DFT results

* Cs2RbAsBr6 (Fm-3m), +0.5% biaxial strain in the (001) plane: PBEsol average volume per atom 39 A^3/atom
* WMo₂ReS₈ (No. 25): GFN1-xTB (tight binding) (remark: doubtful: it relaxed to a cell whose proportions differ from the given one's by over 8%) average volume per atom 17 A^3/atom